cubic Cu (Fm-3m, cubic), substitutional Mo-F pair (both on Cu sites), 108-site supercell, 4.14 Å apart, on lattice sites 3.57 Å apart, sharing no host neighbours; r2SCAN; shortest F-Cu distance: 2.23 Å; displacement of F off the lattice site: 0.56 Å
a-GaZnO (Ga:Zn = 5:1), Ga atom (with a share of the trapped electrons; neighbours O at 1.92, 1.97 and 1.98 Å; nearest metal Ga at 2.54 Å; 2.86 Å from the defect) at interstitial H (charge -1; as a hydroxyl; nearest metals Zn at 2.4 Å, Ga at 2.4 Å, Ga at 2.9 Å, Ga at 3.1 Å and Ga at 3.6 Å); r2SCAN ΔSCF (remark: not checked against measurements; a learned potential made the glass; metals trap two of the electrons, and in HSE06 such forms are almost never as stable as charge +1; includes a lasting rearrangement of the glass; without the cell's charged background, about 0.2 eV higher per unit of positive charge); core-level Ga 2p binding-energy shift (relative to its element's mean in the defect-free film): -0.97 eV